Computed values

C diffusion along the coincidence interface of Rh(111) with O-terminated α-quartz SiO2(0001), matched at 13:4 surface cells, rotated by 13.9°, SiO2 strained by -1.5% and -1.5% by r2SCAN meta-GGA (remark: this method missed its lab check; an idealized interface) => E(substitutional C) − E(most stable C state there) 0.55 eV, energy of the C interstitial relative to the lowest-energy C configuration there 0.00 eV
C diffusion in bulk bcc Nb by RPBE (remark: the same calculation in r2SCAN missed its lab check) => E(substitutional C) − E(most stable C state there) 2.65 eV, energy of the C interstitial relative to the lowest-energy C configuration there 0.00 eV
C diffusion along the coincidence interface of Rh(111) with Ti-terminated TiN(111), matched at 16:13 surface cells, rotated by 13.9°, TiN strained by -0.4% and -0.4% by RPBE (remark: the same calculation in r2SCAN missed its lab check; an idealized interface; metastable, as the host can rebuild around the defect) => E(substitutional C) − E(most stable C state there) 1.65 eV
C diffusion along the Σ3 (112)[1-10] symmetric tilt grain boundary in bcc W by DFT (PBEsol) (remark: the same calculation in r2SCAN missed its lab check) => E(substitutional C) − E(most stable C state there) 2.49 eV, energy of the C interstitial relative to the lowest-energy C configuration there 0.00 eV
migration of C atoms along the symmetric Σ7 [-111] tilt grain boundary on the (321) plane in fcc Rh by r2SCAN meta-GGA (remark: this method missed its lab check) => E(substitutional C) − E(most stable C state there) 0.75 eV, energy of the C interstitial relative to the lowest-energy C configuration there 0.00 eV
C diffusion along the coincidence interface of Rh(111) with β-Si3N4(0001), matched at 25:3 surface cells, rotated by 30°, Si3N4 strained by 2% and 2% by r2SCAN meta-GGA (remark: this method missed its lab check; an idealized interface) => E(substitutional C) − E(most stable C state there) 0.41 eV, energy of the C interstitial relative to the lowest-energy C configuration there 0.00 eV